First-principles data

crystal  symmetry  case  method  remark  result
ordered InP₀.₅Sb₀.₅  R3m  neutral Sb vacancy, 28 atoms/cell  DFT-PBEsol  -  density of states within about 0.4 eV of the Fermi level 0.144 states/eV per atom
Ag2 Ge2 Sr1  I4/mmm  -  DFT (r2SCAN)  -  density of states within about 0.4 eV of the Fermi level 0.310 states/eV per atom
Ga2Al3  Immm  neutral H interstitial, 35-atom cell  DFT-PBEsol  -  density of states within about 0.4 eV of the Fermi level 0.382 states/eV per atom
ordered Ba₀.₅Sr₀.₂₅Ca₀.₂₅NbO₃  I4/mmm  -  optB86b-vdW  -  density of states within about 0.4 eV of the Fermi level 0.248 states/eV per atom
orthorhombic palladium monosilicide  -  -  DFT-PBE  -  density of states within about 0.4 eV of the Fermi level 0.287 states/eV per atom
rutile vanadium dioxide  P4₂/mnm  Cr substituting for vanadium, with 12.5% chromium  vdW-DF-cx  -  density of states within about 0.4 eV of the Fermi level 0.507 states/eV per atom; spin polarisation near the Fermi level 79.90 %; net spin moment of the cell 8.941 μB; largest spin moment on one atom 2.443 μB
Mo1 N4 Nb1 Ti2  P3̄m1  Sb substituting for Mo, substituted fraction x = 1/4  DFT-PBE  -  density of states within about 0.4 eV of the Fermi level 0.551 states/eV per atom
Al9 Nb1 Ta2  C2/m  -  DFT-PBE  -  density of states within about 0.4 eV of the Fermi level 0.163 states/eV per atom
As2 Ni4 Zr1  P4₂/mnm  -  LAK  -  density of states within about 0.4 eV of the Fermi level 0.686 states/eV per atom
N3 Ti2 Zr1  Immm  Mn substituting for Ti, with 25% manganese  rSCAN  -  density of states within about 0.4 eV of the Fermi level 0.354 states/eV per atom; spin polarisation near the Fermi level 3.93 %; net spin moment of the cell 4.563 μB; largest spin moment on one atom 4.159 μB
Fe2 Ni3 Pt3  Pmm2  Pd substituting for Pt (site 2 of 2), with 16.7% palladium  DFT-PBEsol  -  density of states within about 0.4 eV of the Fermi level 0.907 states/eV per atom; spin polarisation near the Fermi level -50.02 %; net spin moment of the cell 18.72 μB; largest spin moment on one atom 3.038 μB
Nb2Cd3P4  P-43m  Mg substituting for Cd, 1 in 12  DFT (r2SCAN)  -  density of states within about 0.4 eV of the Fermi level 0.552 states/eV per atom
Al1 Na1 Si1  Cmme  Cu substituting for Si, -1% (110) epitaxial strain, dopant fraction 1/8  DFT-PBE  -  density of states within about 0.4 eV of the Fermi level 0.223 states/eV per atom
NbWSe4  P-6m2  -  DFT (r2SCAN)  -  density of states within about 0.4 eV of the Fermi level 0.376 states/eV per atom
bcc molybdenum  -  substitutional W, with 3.12% tungsten  DFT-PBEsol  -  density of states within about 0.4 eV of the Fermi level 0.633 states/eV per atom
MoSiC2  P63mc  Nb substituting for Mo, 25% Nb  DFT (LDA)  -  density of states within about 0.4 eV of the Fermi level 0.437 states/eV per atom
B2 ruthenium aluminide  -  Ni substituting for Ru, substituted fraction x = 1/16  DFT-PBEsol  doubtful  density of states within about 0.4 eV of the Fermi level 0.677 states/eV per atom
Co1 Ni1 Si2  Pmm2  Zn substituting for Ni, with 12.5% zinc  DFT-PBE  -  density of states within about 0.4 eV of the Fermi level 0.375 states/eV per atom; spin polarisation near the Fermi level -13.56 %; net spin moment of the cell 1.024 μB; largest spin moment on one atom 0.145 μB
N4 Ta3 W1  P6̄m2  neutral Ta on the W site, 32 atoms/cell  MS2  -  density of states within about 0.4 eV of the Fermi level 0.217 states/eV per atom
In1 La3 N1  P4/mmm  Bi substituting for In, doped with 25% bismuth and biaxially strained by -1.2% in the (001) plane  PBE+D3  -  density of states within about 0.4 eV of the Fermi level 0.561 states/eV per atom
C3 Si7  Cm  neutral C vacancy (site 3 of 3), 30 atoms/cell  LAK  -  density of states within about 0.4 eV of the Fermi level 0.168 states/eV per atom
Ti2Ni2SnSi  Pmn21  -  DFT-PBEsol  -  density of states within about 0.4 eV of the Fermi level 0.629 states/eV per atom
ordered Hf₀.₁₂₅Ti₀.₈₇₅Si  Pm  neutral H interstitial, 32 atoms/cell  DFT (r2SCAN)  -  density of states within about 0.4 eV of the Fermi level 0.354 states/eV per atom
SnWO4  I41md  neutral Sn vacancy, 24-atom cell  DFT-PBEsol  -  density of states within about 0.4 eV of the Fermi level 0.297 states/eV per atom